Computed values

1. LaIn2BiSe4 in P2/m: GW (G0W0@r²SCAN) theoretical band-gap energy 0.4 eV
2. EuRu2As2 in I4/mmm, (101) face, 11.6 Å thick: HSE06 DOS within ~0.2 eV of E_F 0.405 states/eV per atom, spin polarisation in the vicinity of the Fermi level 15.41 %, largest atomic spin magnetic moment 6.979 μB
3. La3Cu2Al3 in P21/m: r2SCAN lattice parameter a 4.662 Å, lattice parameter b 15.19 Å, unit-cell parameter c 5.696 Å
4. C54 TiSi2, (110) face, 6.2 Å thick: r²SCAN+D3(BJ) DOS within ~0.2 eV of E_F 0.442 states/eV per atom